LDA gives GaBNP (P3m1) a density of states N(E) averaged over approximately E_F ± 0.2 eV of 0.228 states/eV per atom.
PBE gives ordered Zn0.5Cd0.5Te (P4/mmm) a density of states N(E) averaged over approximately E_F ± 0.2 eV of 0.503 states/eV per atom and an average Fermi velocity of 4.918 10⁵ m/s.
r2SCAN+rVV10 predicts that ordered Bi2S1.5Te1.5 (Immm) (at 2 GPa) has a density of states N(E) averaged over approximately E_F ± 0.2 eV of 0.610 states/eV per atom.
MS2 gives NaSb (F-43m) a density of states N(E) averaged over approximately E_F ± 0.2 eV of 1.928 states/eV per atom and an average Fermi velocity of 3.081 10⁵ m/s.
AM05 predicts that NbAl2 (Fm-3m) has a density of states N(E) averaged over approximately E_F ± 0.2 eV of 1.081 states/eV per atom and an average Fermi velocity of 3.839 10⁵ m/s.
PBE predicts that ruthenium tetraboride (Pnnm) (at 2 GPa) has a density of states N(E) averaged over approximately E_F ± 0.2 eV of 0.243 states/eV per atom.
PBEsol gives CoPt3Cu3 (Imm2) a density of states N(E) averaged over approximately E_F ± 0.2 eV of 1.175 states/eV per atom, a degree of spin polarisation around E_F of -40.75 % and a maximum local spin moment of 1.721 μB.
PBEsol gives a sheet of TaWS4 a density of states N(E) averaged over approximately E_F ± 0.2 eV of 0.402 states/eV per atom.
r²SCAN gives LaRh2As2 (P4/nmm) ((001) plane strained biaxially by +0.75%) a density of states N(E) averaged over approximately E_F ± 0.2 eV of 0.676 states/eV per atom, an E_strain of 1.125 meV per atom and a direction-averaged in-plane stress σ_ip (positive for tension) of 1.227 GPa.
PBEsol gives Na2MnNiO4 (I-4m2) (-2.4% biaxial strain in the (100) plane, other dimensions held) a density of states N(E) averaged over approximately E_F ± 0.2 eV of 0.248 states/eV per atom, a degree of spin polarisation around E_F of 23.26 %, a maximum local spin moment of 3.239 μB, an E_strain of 11.99 meV per atom and a direction-averaged in-plane stress σ_ip (positive for tension) of -8.330 GPa.
PBE gives IrNiCu4Ga4 (P4mm) (-0.75% [001] uniaxial strain) a density of states N(E) averaged over approximately E_F ± 0.2 eV of 0.431 states/eV per atom.
r²SCAN gives GdYSb2 (R-3m) (remark: doubtful) a density of states N(E) averaged over approximately E_F ± 0.2 eV of 0.108 states/eV per atom and a degree of spin polarisation around E_F of 19.04 %.
AM05 gives ordered W0.5Mo0.5N (P-3m1) (at 4 GPa) a density of states N(E) averaged over approximately E_F ± 0.2 eV of 0.422 states/eV per atom and an average Fermi velocity of 7.651 10⁵ m/s.
RPBE predicts that MnFeAuAl (F-43m) (on the lattice of MnFeNiAl) has a density of states N(E) averaged over approximately E_F ± 0.2 eV of 0.405 states/eV per atom, an average Fermi velocity of 4.655 10⁵ m/s, a degree of spin polarisation around E_F of 32.93 % and a maximum local spin moment of 2.999 μB.
AM05 predicts that La2ScTiO6 (Fm-3m) (in the unit cell of La2ScAlO6) has a density of states N(E) averaged over approximately E_F ± 0.2 eV of 0.361 states/eV per atom.
LDA predicts that AuSn2Sb2 (C222) has a density of states N(E) averaged over approximately E_F ± 0.2 eV of 0.472 states/eV per atom.